Within r2SCAN+rVV10, the GaAl2Si2As3 (10-10) surface (P6_3mc) is found to have an E_surf of 1.17 J m⁻². LiFe2AlRh2O8 (P4_32_12) was studied in r2SCAN+U, where its density equals 5.56 g/cm3 and its E_hull (compound itself excluded from the hull) equals 12 meV/atom. Within PBEsol, with HSE06's band energies, CuPN2 (I-42d) (carriers: holes) is found to have a μh (best axis, full matrix elements) of 15 cm²/Vs, a hole mobility perpendicular to the c axis in a tetragonal, trigonal or hexagonal crystal of 15 cm²/Vs, a μh along c (tetragonal, trigonal or hexagonal) of 10 cm²/Vs, a hole weighted mobility μw (mobility × DOS mass^(3/2)) of 200 cm²/Vs, a momentum relaxation time τm for holes of 20 fs and an absolute value of the Seebeck coefficient S at p = 10¹⁸ cm⁻³ (p-type, same model) of 670 μV/K. the Ca2Te7O16 (001) surface (C2) was studied in r²SCAN, where its E_surf equals 0.07 J m⁻². CsTi2SbO6 (P-1) was studied in Meep, on r2SCAN with the gap of HSE06, where its extinction ratio of the wire grid at 193 nm equals 37.1 dB and its wire grid polarizer transmission (193 nm) equals 29 %. Within r2SCAN, from the Fermi surface, CuAu4Sn (R3) is found to have an average unscreened plasma frequency of 6.05 eV. Within r²SCAN, Ho5Si3C (P6_3/mcm) (remark: 4f moments left out) is found to have a magnetic moment per atom of 0.00 μB/atom. Within r2SCAN+rVV10, SiTe (P2_13) is found to have a density of 5.15 g/cm3, an E_hull (compound itself excluded from the hull) of 342 meV/atom and a cohesive energy (E_coh) of 3.38 eV/atom. Within r²SCAN, SrLaCeN3 (P3m1) is found to have a compression modulus of 121 GPa. Within Ziman's formula (on r2SCAN's electron-phonon coupling, with PBEsol's spin-orbit correction), TaW3 (Immm) is found to have a (1/ρ)(dρ/dT) of the phonon-limited resistivity at 300 K in r2SCAN with any SOC correction of 0.368 % per K. ZnSiO3 (Pbca) was studied in r²SCAN, where its density equals 4.24 g/cm3, its E_hull (compound itself excluded from the hull) equals 29 meV/atom and its cohesive energy (E_coh) equals 5.39 eV/atom. As measured, ZnSiO3 (ilmenite, R-3) has a density of 5.253 g/cm³ (X-ray density, powder X-ray diffraction). DySb3Se4S2 (P21/m) was studied in r2SCAN+rVV10, where its cell volume per atom equals 25.7 A^3/atom. Within r²SCAN, Si4B3O11N (P-6) is found to have a density of 2.37 g/cm3, an E_hull (compound itself excluded from the hull) of 72 meV/atom and a cohesive energy (E_coh) of 6.51 eV/atom. Within r²SCAN, Cs2CrH5 (P4/mmm) is found to have a calculated bandgap energy of 2.55 eV. ordered Ga0.75Al0.25P (I-42m) was studied in HSE06, where its formation energy per atom equals -0.57 eV/atom. SnSi10N14 (P2_1/m) was studied in r²SCAN, where its cell volume per atom equals 11.9 A^3/atom.